DFT results

At the r²SCAN level, the (110) surface of NaTl-type LiCd [Fd-3m] shows a work function of 3.80 eV.

According to r²SCAN, a (112)-oriented Sr$_{3}$Si$_{4}$ surface [Immm, No. 71] has a work function of 3.04 eV.

According to r2SCAN+rVV10, a (110)-oriented Ga$_{4}$La$_{3}$Ge$_{4}$ surface [P2/m, No. 10] has a work function of 3.65 eV.

According to r²SCAN, a (10$\bar{1}$2)-oriented hP12-tungsten diboride surface [P6$_{3}$/mmc, No. 194] has a work function of 4.70 eV.

According to r²SCAN, a (3$\bar{2}$$\bar{1}$2)-oriented Ga$_{4}$La$_{3}$ surface [R$\bar{3}$, No. 148] has a work function of 3.06 eV.

According to RPBE, a (2$\bar{1}$$\bar{1}$1)-oriented Ag$_{2}$Pd$_{7}$ surface [P$\bar{3}$1m, No. 162] has a work function of 4.88 eV.

According to r²SCAN, a (11$\bar{2}$)-oriented Cd$_{2}$Ag$_{2}$Mg surface [C2/m, No. 12] has a work function of 4.28 eV.

At the r2SCAN+rVV10 level, a (010)-oriented AgCuCa$_{3}$ surface [Pmc2$_{1}$, No. 26] shows a work function of 2.94 eV.

According to r²SCAN, a (111) slab of plutonium monosilicide (PuSi) [Pnma, No. 62] has a work function of 3.78 eV.

According to r²SCAN, the (100) surface of La4Zn2N [C2/m] has a work function of 3.04 eV.

According to r²SCAN, a (10$\bar{1}$0)-oriented ε-niobium nitride surface has a work function of 3.42 eV. In the lab, NbN (phase not stated) shows a work function of 3.92 eV.

At the r²SCAN level, a (310)-oriented VNb$_{3}$ surface [Fm$\bar{3}$m, No. 225] shows a work function of 3.70 eV.

According to r²SCAN, a (310)-oriented Pd$_{4}$SrSi$_{4}$ surface [I4/m, No. 87] has a work function of 3.92 eV.

At the r²SCAN level, a (110)-oriented Zn$_{2}$Ti$_{3}$N surface [P4$_{1}$32, No. 213] shows a work function of 3.97 eV.

According to r2SCAN+rVV10, a (10$\bar{1}$)-oriented Sc$_{5}$O$_{7}$ surface [C2/m, No. 12] has a work function of 2.30 eV.

At the r2SCAN+D4 level, a (0001)-oriented Sb$_{3}$Se$_{4}$ surface [R$\bar{3}$m, No. 166] shows a work function of 4.56 eV.

According to r²SCAN, a (110)-oriented Pd$_{6}$TiCa surface [P4/mmm, No. 123] has a work function of 3.95 eV.

At the r2SCAN+rVV10 level, a (100)-oriented In$_{2}$Sm$_{5}$Te$_{2}$ surface [Cmce, No. 64] shows a work function of 3.52 eV.

At the r²SCAN level, a (101)-oriented CrNb$_{4}$Si$_{3}$ surface [I4/mcm, No. 140] shows a work function of 4.05 eV.

According to GGA-PBEsol, the (111) surface of W3Re [Fm-3m] has a work function of 4.31 eV.

According to r2SCAN+rVV10, a (012)-oriented GaCsP surface [Immm, No. 71] has a work function of 3.02 eV.

According to r²SCAN, the (150) surface of Y2Pd4Zn3 [Cmce] has a work function of 3.74 eV.

According to r²SCAN, a (310)-oriented Ru$_{2}$O$_{5}$ surface [C2/c, No. 15] has a work function of 6.65 eV.

At the GGA-PBEsol level, a (21$\bar{3}$0)-oriented NiAs-type titanium monosulfide surface shows a work function of 3.87 eV.